Calculated properties

Within r2SCAN molecular dynamics, the recoil ejection of H from the surface of β-Si3N4(10-10) with 4.5 NH2 and 4.5 NH per nm² (kick along the outward normal to the H atom, which has 1 H-N bond to the surface and is outermost, 1.32 nm² cell at 0 K, one trajectory after a recoil of 5.526 eV) is found to have a restoring force F acting on the recoiling H atom at 1.73 fs of 4.82 eV/Å, a restoring force F acting on the recoiling H atom at 4 fs of 4.47 eV/Å, a restoring force F acting on the recoiling H atom at 8.28 fs of 0.83 eV/Å, a restoring force F acting on the recoiling H atom at 15.24 fs of -0.04 eV/Å, a restoring force F acting on the recoiling H atom at 22.51 fs of 0.00 eV/Å and a restoring force F acting on the recoiling H atom at 29.81 fs of 0.01 eV/Å.
An O atom (bonded to 1 In and 2 Ga; 2.97 Å from the defect) at interstitial H (charge -1; as H on metal; nearest metals In at 1.9 Å, In at 2.0 Å, Ga at 2.6 Å, In at 2.9 Å and Ga at 3.4 Å) in amorphous In-Ga oxide (In:Ga = 1:1) was studied in LAK on r2SCAN geometries (remark: such values missed their lab check; a learned potential made the glass; usually not the lowest form at this charge; includes a lasting rearrangement of the glass), where its ¹⁷O C_Q equals -3.96 MHz.
the reaction Ru(tmm)(CO)3* + O* → Ru(CO)3* + CH2C(CH2)CH2O* on Ru(10-15) (tmm: trimethylenemethane) was studied in rev-vdW-DF2 (remark: the saddle is only one stage's, and another may be higher; a much lower path may exist; DFT didn't follow the whole path), where its Ru–C distance in the transition state, breaking bond equals 2.25 Å, its forming C-O bond distance at the TS equals 2.10 Å, its imaginary frequency of the transition state (magnitude, rigid slab) equals 251 1/cm, its q_ads(TS), net Bader charge equals -2.04 e and its zero-point vibrational energy correction to the forward reaction barrier equals -0.04 eV.
Within r²SCAN, a Ga atom (bonded to 5 O; to 6 O without the defect; 2.73 Å from the defect) at interstitial H (charge +1; as a hydroxyl; nearest metals Zn at 2.5 Å, Ga at 2.7 Å, In at 2.8 Å, Zn at 2.9 Å and Zn at 3.0 Å) in low-density a-InGaZnO₄ model with ρ = 5.53 g·cm⁻³ (remark: not checked against measurements; a learned potential made the glass; without the cell's charged background, about 0.2 eV higher per unit of positive charge; with the core hole its sign may differ) is found to have an initial-state Ga 1s core-level shift (CLS) from the mean Ga binding energy in the defect-free film of 0.42 eV and a Ga 1s BE shift (initial state only, same atom, defective minus pristine) of 0.39 eV.
Within LDA, AlN:In (50 cat%), layered hexagonal structure with the layers fixed flat (stress-free, one quasi-random Al24In24N48 cell) (remark: not checked against measurements) is found to have an energy relative to the wurtzite phase of 322.7 meV per formula unit.
a lone Cu adatom on an Ru-doped Cu(111) surface (1/4 of top-layer sites substituted) was studied in r2SCAN+rVV10 (remark: this method missed its lab check on metal adatoms; the slab's magnetism may be an artefact; the added element's arrangement is assumed), where its adsorption energy relative to the free atom (negative = bound) equals -3.235 eV.
An ordered alloy with Ga on 1 of 6 Al sites in AlN (space group P63mc) (wurtzite structure, neutral Al5GaN6 cell of symmetry P31m, in shear on (10-10) along [-12-10], other stresses relaxed) was studied in PBEsol (remark: not checked against measurements; earlier instabilities weren't tested), where its ideal shear strength (first maximum of the true stress) equals 17.4 GPa, its critical engineering shear strain at the stress peak equals 22.9 % and its change in ideal shear strength relative to the pure host equals 3.9 %.
Within LAK on r2SCAN geometries, an O atom (bonded to 1 Ga and 3 Zn at 1.86 to 2.14 Å) in amorphous multicomponent oxide with In, Ga and Zn cations in a mole ratio of 2:1:3 (defect-free, quenched sample 1) (remark: such values missed their lab check; a learned potential made the glass) is found to have a ¹⁷O C_Q of -3.24 MHz.
A Cl atom (in Cl2HHfO; bonded to Hf; accepting an H bond from O; Cl-Hf 2.43 Å) of the adsorbed product of the step O-HfCl3* + H2O → O-HfCl2(OH)* + HCl (earlier: HfCl4 binds at O-H and loses Cl as HCl) on hydroxylated α-Al₂O₃(0001) termination with 15.3 μ-OH/nm² (coverage 0.73 per nm²) was studied in HSE06 ΔSCF on r2SCAN+rVV10 geometries (remark: not checked against measurements; the product may have lower forms), where its ΔEB(Cl 2p3/2) relative to Hf-bonded Cl in HfCl₄ gas equals -3.12 eV.
Within binary-encounter-Bethe (BEB) theory on Hartree-Fock orbitals with an ωB97M-V threshold, gaseous TiS (name: titanium monosulfide) (remark: not checked against measurements; Hartree-Fock's electronic state may differ from DFT's) is found to have a k_ion (Maxwellian electrons, kBT = 2 eV) of 1.3e-15 m³/s, a k_ion (Maxwellian electrons, kBT = 3 eV) of 6.8e-15 m³/s, a k_ion (Maxwellian electrons, kBT = 5 eV) of 2.9e-14 m³/s and a k_ion (Maxwellian electrons, kBT = 10 eV) of 1e-13 m³/s.
Within HSE06, 1T-PtS₂ (monolayer, free-standing), defect: V_Pt is found to have a preferred charge state when the Fermi level lies at the middle of the band gap of 0.00 e, a largest stable q (signed) of 1 e and a smallest stable q (signed) of -1 e.
the fragmentation pathway [(SiF₃)₂O]⁺ → SiF₃OSiF₂ + [F]⁺ (gas phase) (parent molecule: hexafluorodisiloxane) was studied in ωB97M-V//ωB97X-D3(BJ) (remark: not checked against measurements), where its dissociation energy (T = 0 K) equals 11.33 eV.
the Ga_Al defect in the topmost plane of the Al-terminated (100) surface of RuAl was studied in RPBE on rescaled rev-vdW-DF2 geometries (remark: the same calculation in rev-vdW-DF2 missed its lab check on pure metals), where its formation energy of substitutional Ga at the Al site relative to GaH₃(g) − 3/2 H₂(g) and Al(s) equals -0.81 eV and its segregation energy ΔE_seg referenced to a like site 5.8 Å beneath the surface (negative values favour this site) equals -0.42 eV.
Within rev-vdW-DF2, SiHI* -> SiI* + H* on IrSi(011) with Si termination, in the b < a < c setting (remark: this method missed its lab check; the saddle has no imaginary mode on a rigid slab) is found to have an activation energy (Ea) relative to the adsorbed reactant state of 0.44 eV.
Within LAK on r2SCAN geometries, diamond-structure Ge (Fd-3m) in which Si replaces 1.56% of the atoms (N_Si = 6.8×10²⁰ cm⁻³) (periodic array of neutral dopants, at the undoped r2SCAN lattice, no spin-orbit coupling, conduction band edge taken at L) (remark: not checked against measurements) is found to have a conduction band velocity normalized to the undoped band's at the level one electron per dopant would reach (corrected for the dopant array's band folding) of 0.99, an unfolded conduction-band spectral weight at the Fermi level expected for one electron per dopant of 99 %, a Si character of the CB (at EF for 1 e⁻ per dopant) of 1.2 % and a projection of the pristine host conduction band onto the atom the dopant replaces, at the Fermi energy assuming one electron per dopant of 1.6 %.
Within r²SCAN, an O atom (bonded to 1 In and 3 Zn; 3.25 Å from the defect) at interstitial H (charge -1; as a hydroxyl; nearest metals Zn at 2.4 Å, Ga at 2.5 Å, Zn at 3.0 Å, In at 3.2 Å and Ga at 3.3 Å) in amorphous multicomponent oxide with In, Ga and Zn cations in a mole ratio of 4:2:3 (remark: such values missed their lab check; a learned potential made the glass; it may ionize in a larger cell; metals trap two of the electrons, and in HSE06 such forms are almost never as stable as charge +1; includes a lasting rearrangement of the glass; the sign means little, as η is near 1) is found to have a ¹⁷O C_Q of -1.77 MHz and an EFG asymmetry parameter η of 1.
A complex of a substitutional oxygen dopant and a substitutional aluminum dopant in diamond (carbon) (charge +1, atom: O with 3 C at 1.62 Å and 1 Al at 1.75 Å, part of the defect) was studied in HSE06 ΔSCF on r2SCAN geometries (remark: such values missed their lab check), where its O 1s core-level binding energy shift relative to interstitial O in charge state 0 equals 3.91 eV.
Zn on Cu's site in Cu2O (space group Pn-3m) (in its lowest form at each charge) was studied in DD-r2SCAN (remark: not checked against measurements), where its P_min (q = -1, EF at VBM), lowest principal value of the elastic dipole tensor Pij (P > 0 for expansion) equals 1.1 eV, its intermediate principal double-force moment of the defect (elastic dipole, positive = expansive), charge -1, Fermi level at the top of the valence band equals 1.7 eV and its largest eigenvalue of the defect force-dipole tensor at charge -1, with the Fermi level at the valence band edge (positive when the defect expands the lattice) equals 3.5 eV.
Pca2₁ Hf₀.₅Zr₀.₅O₂ with 6.25% Er on cation sites, compensated by vacancies on 1.56% of O sites ((001) film at -2% biaxial strain, one quasi-random Hf15Zr15Er2O63 cell) was studied in r²SCAN (remark: not checked against measurements), where its a-axis lattice parameter equals 5.171 Å, its lattice parameter b equals 4.964 Å and its unit-cell edge c equals 5.172 Å.
The reaction OH* + benzotriazole → C6H4N3* + H2O on OH-terminated amorphous HfO₂ (6.7 OH nm⁻²) (1.19 nm² cell) was studied in optB88-vdW//r2SCAN+rVV10 (remark: not checked against measurements; one patch of a glass that a learned potential made; other bonds change too), where its reaction energy before product desorption, relative to the separated reactants equals -1.17 eV, its overall reaction energy, separated reactants to separated products equals 0.65 eV and its by-product desorption energy equals 1.82 eV.
Within r2SCAN-D4/SMD//B3LYP-D4, the aqueous cleavage of the Si-O bond of Si(OH)3-OSiH3 (a cluster model of SiO2) by water (helped by NH4⁺) (3 further explicit waters, etchant at 1 mol/L, an alternative to the lowest path found, associative path) (remark: this method missed its lab check) is found to have an overall free-energy barrier ΔG‡ (25 °C, largest climb from the reactants or any earlier minimum) of 74.9 kJ mol⁻¹.
sphalerite-structure AlN:(Ca,V) with 8.33 at.% Ca and 4.17 at.% V relative to all cations (stress-free, one quasi-random Al42Ca4V2N48 cell) was studied in LDA (remark: not checked against measurements), where its a-axis lattice parameter equals 4.413 Å.
the gas-phase dissociative ionization e⁻ + CoCl2(NCMe) → CoCl2⁺ + MeCN + 2 e⁻ (NCMe: acetonitrile) was studied in B2GP-PLYP-D3(BJ)//ωB97X-D3(BJ) (remark: not checked against measurements), where its thermodynamic threshold energy at 0 K equals 11.54 eV.
A complex of a silicon monovacancy and a phosphorus substitutional on germanium in zinc-blende Si₀.₅Ge₀.₅ (space group No. 216) (an ordered alloy, charge 0, spin 1/2, about Cs symmetry, nucleus: Ge with 3 Si at 2.41 to 2.50 Å, 3.64 Å from the atom with the most spin, mean of 2 alike) was studied in PBEsol on HSE06 geometries (remark: rough, as it's sensitive to the k-mesh; the isotropic part lacks core polarization), where its isotropic component of the germanium-73 hyperfine tensor equals -23.4 MHz and its anisotropic ⁷³Ge hyperfine coupling constant b (A∥ = a + 2b) equals -1.36 MHz.
Within LDA, GaN, layered hexagonal, buckling suppressed by constraint, cation-site dopants Ca (8.33%) and Zr (8.33%) (stress-free, one quasi-random Ga40Ca4Zr4N48 cell) (remark: not checked against measurements) is found to have an a-axis lattice parameter of 3.377 Å and a unit-cell edge c of 4.631 Å.
Within r²SCAN, an O atom (bonded to 3 Ga and 1 Zn at 1.89 to 2.08 Å) in amorphous multicomponent oxide with In, Ga and Zn cations in a mole ratio of 1:3:2 (defect-free, quenched sample 3) (remark: such values missed their lab check; a learned potential made the glass) is found to have a ¹⁷O C_Q of 1.66 MHz and an EFG asymmetry parameter η of 0.55.
Within r2SCAN+rVV10, a sodium interstitial defect in α-stannous oxide (space group No. 129) is found to have a Q_Bader(Na), q = +1 of 0.80 e.
Within harmonic transition-state theory on RPBE//rev-vdW-DF2, MoOCl₄(ads) → MoOCl₃(ads) + Cl(ads) on Si-terminated Mo₅Si₃(110) (remark: it probably has a faster way to split) is found to have a log10 of the forward rate constant in s⁻¹ at 200 °C of 12.4, a log10 of the forward rate constant in s⁻¹ at 300 °C of 12.5, a log10 of the forward rate constant in s⁻¹ at 400 °C of 12.5 and a log10 γ at 300 °C, γ = reaction probability per gas-surface collision of 0.0.
Within PBE0-D3(BJ)//ωB97X-D3(BJ), the gas-phase dissociative electron attachment e⁻ + Ti(vinyl)4 → Ti(vinyl)3⁻ (rearranged) + C2H3 (remark: not checked against measurements; a ground state's spin is unsure) is found to have a thermodynamic threshold energy at 0 K of 1.97 eV.
The reaction PH3(g) + H* → PH2* + H2(g) (exchange with a surface group; the molecule's H atom bonds to the surface group's H atom, and the rest of the molecule stays on the surface) at a surface P atom on In₀.₅Ga₀.₅P(001) 2×2 surface under H coverage (one H on each dimer, 1.28 nm² cell) was studied in transition-state theory on ωB97M-V//r2SCAN+rVV10 (remark: not checked against measurements; one random arrangement of the alloy), where its log10(rate/s⁻¹) per free site from the gas at 1 Torr, 400 °C equals -12.4, its log10(rate/s⁻¹) per free site from the gas at 1 Torr, 550 °C equals -9.6, its log10(rate/s⁻¹) per free site from the gas at 1 Torr, 700 °C equals -7.7, its log10 k_ads→TS (k in s⁻¹) at 400 °C equals -6.0, its log10 k_ads→TS (k in s⁻¹) at 550 °C equals -2.9 and its log10 k_ads→TS (k in s⁻¹) at 700 °C equals -0.6.
Al(CH₃)₃(ads) on Mo(111) was studied in detailed balance with unit sticking on r2SCAN+rVV10//rev-vdW-DF2 (remark: the same calculation in rev-vdW-DF2 missed its lab check on binding energies; some starts fell apart, so it may be short-lived), where its log10 k_des (s⁻¹) at 200 °C equals -18.8, its log10 k_des (s⁻¹) at 300 °C equals -12.2 and its log10 k_des (s⁻¹) at 400 °C equals -7.6.
Within rev-vdW-DF2, Al(dmap)Cl2 adsorbed on Al/Ni-terminated NiAl(110) (dmap: 1-dimethylamino-2-propoxide) (remark: this method missed its lab check on binding energies; an adsorbate has partly split) is found to have a G_ads (harmonic), 10 Pa, 200 °C of -0.34 eV, a G_ads (harmonic), 10 Pa, 300 °C of -0.06 eV and a G_ads (harmonic), 10 Pa, 400 °C of 0.22 eV.